First-principles data

AlGa3P3As (space group Amm2) by r²SCAN (remark: doubtful: it includes the strain energy of another functional's geometry) -> formation enthalpy -0.55 eV/atom
K3NaIn2Al2 (space group P-4m2) by GGA-PBE (remark: doubtful: it includes the strain energy of another functional's geometry) -> formation enthalpy 0.13 eV/atom
ThIrCd (space group P-62m) by GGA-PBEsol -> formation enthalpy -0.57 eV/atom
Cs2Ge2Cl3Br3 (space group Cm) by PET-OMat-S+D3(BJ) (machine-learned potential) -> formation enthalpy -1.51 eV/atom
MnS₂ (space group Pnma) by GGA-PBEsol (remark: not the ground state) -> formation enthalpy -0.54 eV/atom; vs experiment: MnS2 (hauerite, Pa-3): formation enthalpy = -223.8 kJ/mol (298 K)
3C-SiC (space group F4̄3m) by PET-MAD-S 1.6 (machine-learned potential) -> formation enthalpy -0.35 eV/atom; vs experiment: formation enthalpy = -65.27 kJ/mol (β, 298.15 K)
TiWSi₄ (space group F222) by GGA-PBE (remark: doubtful: it includes the strain energy of another functional's geometry) -> formation enthalpy -0.41 eV/atom
PtGe2 (space group Pnnm) by vdW-DF-cx (remark: doubtful: it includes the strain energy of another functional's geometry) -> formation enthalpy -0.36 eV/atom